DFT results

Rb3Lu2(AsO4)3 [C2]
functional: DFT (r2SCAN)
ion-clamped dielectric constant: 3.02
lowest optical phonon frequency at Γ: 45 cm^-1
max. Gamma-point phonon frequency (incl. LO/TO splitting): 927 cm^-1

LiClO2 (lithium chlorite) [P42/ncm]
functional: DFT (r2SCAN)
ion-clamped dielectric constant: 2.58

CsGaTe2 [C2/c]
functional: DFT (r2SCAN)
ion-clamped dielectric constant: 5.23

ZnBr3Cl [C2/c]
functional: DFT (r2SCAN)
ion-clamped dielectric constant: 3.92